DFT results

Calculations on the gas-phase dissociative electron attachment e⁻ + Cu(acac)(OH2) → Cu(OH2)⁻ (as loosely held pieces) + acac (acac: acetylacetonato) with PBE0-D3(BJ)//ωB97X-D3(BJ) (remark: not checked against measurements) yield a thermochemical threshold at 0 K of 2.37 eV.
Calculations on the gas-phase dissociative electron attachment e⁻ + InCl2(dmp) → InCl2 + dmp⁻ (dmp: 3-dimethylaminopropyl) with B2GP-PLYP-D3(BJ)//ωB97X-D3(BJ) (remark: not checked against measurements) yield a thermochemical threshold at 0 K of 3.67 eV.
Calculations on the F⁻ + ZnF⁺ ion-pair channel of gas-phase ZnF₂ under electron impact with r2SCAN-D4//ωB97X-D3(BJ) (remark: not checked against measurements) yield a thermochemical threshold at 0 K of 11.45 eV.
Calculations on the gas-phase dissociative electron attachment e⁻ + Hf(tBu)Cl3 → HfCl3⁻ + tBu with B2GP-PLYP-D3(BJ)//ωB97X-D3(BJ) (remark: not checked against measurements) yield a thermochemical threshold at 0 K of 1.74 eV.
Calculations on the gas-phase dissociative electron attachment e⁻ + InMeCl2 → InCl2 + CH3⁻ with r2SCAN-D4//ωB97X-D3(BJ) (remark: not checked against measurements) yield a thermochemical threshold at 0 K of 2.53 eV.
With B2GP-PLYP-D3(BJ)//ωB97X-D3(BJ), we obtain for the gas-phase dissociative electron attachment e⁻ + Rh(OMe)3 → Rh(OMe)2 + OCH3⁻ (remark: not checked against measurements) a thermochemical threshold at 0 K of 0.98 eV.
Calculations on the gas-phase ion-pair formation e⁻ + ZnMe(OCH2CF3) → ZnMe⁺ + OCH2CF3⁻ + e⁻ with B2GP-PLYP-D3(BJ)//ωB97X-D3(BJ) (remark: not checked against measurements) yield a thermochemical threshold at 0 K of 8.78 eV.
Calculations on the gas-phase ion-pair formation e⁻ + InH(NEtMe) → In(NEtMe)⁺ + H⁻ + e⁻ with ωB97M-V//ωB97X-D3(BJ) (remark: not checked against measurements) yield a thermochemical threshold at 0 K of 7.14 eV.
With ωB97M-V//ωB97X-D3(BJ), we obtain for the gas-phase ion-pair formation e⁻ + C2F5CN → C2F5⁺ + CN⁻ + e⁻ (parent molecule: pentafluoropropionitrile) (remark: not checked against measurements) a thermochemical threshold at 0 K of 9.94 eV.
With r2SCAN-D4//ωB97X-D3(BJ), we obtain for the gas-phase dissociative ionization e⁻ + SiMe2(OSiMe3)2 → (CH3)3SiOSi(CH3)2OSi(CH2)(CH3)2⁺ (rearranged) + H + 2 e⁻ (parent molecule: octamethyltrisiloxane) (remark: not checked against measurements) a thermochemical threshold at 0 K of 10.06 eV.
Calculations on the gas-phase dissociative electron attachment e⁻ + Mo(CNMe) → Mo⁻ + CNMe (CNMe: methyl isocyanide) with CCSD(T)//ωB97X-D3(BJ) (remark: not checked against measurements; a ground state's spin is unsure) yield a thermochemical threshold at 0 K of -0.10 eV.
With B2GP-PLYP-D3(BJ)//ωB97X-D3(BJ), we obtain for the gas-phase ion-pair formation e⁻ + MoCpH(CO) → MoH(CO)⁺ + Cp⁻ + e⁻ (remark: not checked against measurements) a thermochemical threshold at 0 K of 9.62 eV.
With CCSD(T)//ωB97X-D3(BJ), we obtain for the gas-phase dissociative ionization e⁻ + Ta(NMe2) → Ta + NMe2⁺ + 2 e⁻ (remark: not checked against measurements; an atom's spin-orbit lowering may be too small; a ground state's spin is unsure; the ion is taken intact, though it has a lower isomer) a thermochemical threshold at 0 K of 12.50 eV.
Calculations on the gas-phase dissociative ionization e⁻ + RhCp(C2Me2) → RhCp + MeC≡CMe⁺ + 2 e⁻ (C2Me2: 2-butyne) with PBE0-D3(BJ)//ωB97X-D3(BJ) (remark: not checked against measurements) yield a thermochemical threshold at 0 K of 11.70 eV.
Calculations on e + ZnFI → F + ZnI+ + 2e (dissociative ionization, gas phase) with PBE0-D3(BJ)//ωB97X-D3(BJ) (remark: not checked against measurements) yield a thermochemical threshold at 0 K of 13.27 eV.
With ωB97M-V//ωB97X-D3(BJ), we obtain for the gas-phase dissociative electron attachment e⁻ + Ti(iPr)Cl3 → TiCl3⁻ + iPr (remark: not checked against measurements) a thermochemical threshold at 0 K of -0.30 eV.
With r2SCAN-D4//ωB97X-D3(BJ), we obtain for the gas-phase electron-impact dissociative ionization IrBr₄ + e⁻ → Br⁺ + IrBr₃ + 2e⁻ (remark: not checked against measurements; a ground state's spin is unsure) a thermochemical threshold at 0 K of 13.90 eV.
With r2SCAN-D4//ωB97X-D3(BJ), we obtain for the gas-phase dissociative electron attachment e⁻ + IrCp(PMe3) → Ir(PMe3) + Cp⁻ (remark: not checked against measurements) a thermochemical threshold at 0 K of 1.46 eV.
Calculations on the fragmentation of an isolated GeCl(OH)₂ molecule into GeCl(OH)⁻ and OH upon electron attachment with ωB97M-V//ωB97X-D3(BJ) (remark: not checked against measurements) yield a thermochemical threshold at 0 K of 1.26 eV.
With CCSD(T)//ωB97X-D3(BJ), we obtain for the gas-phase ion-pair formation e⁻ + Ta(O)Me3 → Ta(O)Me2⁺ + CH3⁻ + e⁻ (remark: not checked against measurements) a thermochemical threshold at 0 K of 10.69 eV.
Calculations on the gas-phase ion-pair formation e⁻ + MeNHNH2 → CH3NHNH⁺ + H⁻ + e⁻ (parent molecule: methylhydrazine) with CCSD(T)//ωB97X-D3(BJ) (remark: not checked against measurements) yield a thermochemical threshold at 0 K of 9.63 eV.
Calculations on the gas-phase electron-impact dissociative ionization As(O)H₂ + e⁻ → H⁺ + As(O)H + 2e⁻ with CCSD(T)//ωB97X-D3(BJ) (remark: not checked against measurements) yield a thermochemical threshold at 0 K of 15.13 eV.
Calculations on the gas-phase dissociative electron attachment e⁻ + SiF3(acac) → SiF3 + acac⁻ (acac: acetylacetonato) with r2SCAN-D4//ωB97X-D3(BJ) (remark: not checked against measurements) yield a thermochemical threshold at 0 K of 1.89 eV.
With r2SCAN-D4//ωB97X-D3(BJ), we obtain for the gas-phase ion-pair formation e⁻ + Te(NH2)(NEtMe) → Te(NEtMe)⁺ + NH2⁻ + e⁻ (remark: not checked against measurements; a ground state's spin is unsure) a thermochemical threshold at 0 K of 8.78 eV.